First-principles data

compound  case  functional  remark  result
a-SiO2 slab with 4.1 surface OH per nm²  reaction O-H* + Ru(EtCp)(NC4H4) → O-Ru(EtCp)* + pyrrole (Ru(EtCp)(NC4H4) = (ethylcyclopentadienyl)(pyrrolyl)ruthenium) at a full inhibitor layer of (dimethylamino)trimethylsilane (bound by SiMe3(NMe2) + H* → SiC3H9* + C2H7N; 2.8 per nm²), less one molecule per cell,, 1.45 nm² surface unit cell, gas-phase pressure of 10 Pa  transition-state theory on rev-vdW-DF2//r²SCAN+rVV10  not checked against measurements; from a constrained structure, not a true saddle; one patch of a glass that a learned potential made; the slab has a lower form; the top may be a constrained point on the way into the layer; with estimated vibrations  log10 of the net rate per site in s⁻¹, ignoring competing reactions (150 °C) -9.7; log10 of the net rate per site in s⁻¹, ignoring competing reactions (250 °C) -7.6; log10 of the net rate per site in s⁻¹, ignoring competing reactions (350 °C) -6.6
aminated monoclinic HfO2(001) surface with 3.8 NH2 and 3.8 OH groups per nm² (all in bridging sites)  reaction O-H* + MoCl5 → O-MoCl4* + HCl, 1.06 nm² surface unit cell, gas-phase pressure of 10 Pa  transition-state theory on HSE06-D3(BJ)//r²SCAN+rVV10  r2SCAN+rVV10 missed its lab check on sticking probabilities; the adsorbed molecule has a nearly broken bond; the slab has a lower form; with estimated vibrations  log10 of the net rate per site in s⁻¹, ignoring competing reactions (150 °C) 4.2; log10 of the net rate per site in s⁻¹, ignoring competing reactions (250 °C) 4.1; log10 of the net rate per site in s⁻¹, ignoring competing reactions (350 °C) 4.1; log10 of the net rate per site in s⁻¹, ignoring competing reactions (450 °C) 4.1
amorphous Si3N4 with 4.3 NH2 and 4.3 NH per nm²  reaction Ru(tmm)(CO)3 → Ru(tmm)(CO)2* + CO (Ru(tmm)(CO)3 = tricarbonyl(trimethylenemethane)ruthenium) at a full inhibitor layer of pinacolborane (bound by HBpin + H* → BC6H12O2* + H2; 1.7 per nm²), less one molecule per cell,, 1.16 nm² cell, gas at 10 Pa  transition-state theory on rev-vdW-DF2//r²SCAN+rVV10  not checked against measurements; an unconfirmed saddle; its edge-sharing tetrahedra may be unusually reactive; one patch of a glass that a learned potential made; the slab has a lower form; with estimated vibrations  log10 of the net rate per site in s⁻¹, ignoring competing reactions (150 °C) -12.3; log10 of the net rate per site in s⁻¹, ignoring competing reactions (250 °C) -10.0; log10 of the net rate per site in s⁻¹, ignoring competing reactions (350 °C) -8.4
bare W(110) slab  reaction Hf(NMe2)4 → C8H23HfN4* + H* (by C-H scission; Hf(NMe2)4 = tetrakis(dimethylamido)hafnium) at a full inhibitor layer of imidazole (bound by imidazole → C3H3N2* + ½ H2; 6.1 per nm²), 1.48 nm² surface unit cell, gas-phase pressure of 10 Pa  transition-state theory on rev-vdW-DF2//r²SCAN+rVV10  not checked against measurements; from a constrained structure, not a true saddle; the final products' energy is unknown; the inhibitors move aside, over an unknown barrier; with estimated vibrations  log10 of the net rate per site in s⁻¹, ignoring competing reactions (150 °C) -37.8; log10 of the net rate per site in s⁻¹, ignoring competing reactions (250 °C) -31.9; log10 of the net rate per site in s⁻¹, ignoring competing reactions (350 °C) -27.8